| crystal | symmetry | method | DOS within ~0.4 eV of EF [states/eV per atom] |
|---|---|---|---|
| tetragonal CoNi₃Si₈ | P4/mmm, no. 123 | DFT-PBE | 0.235 |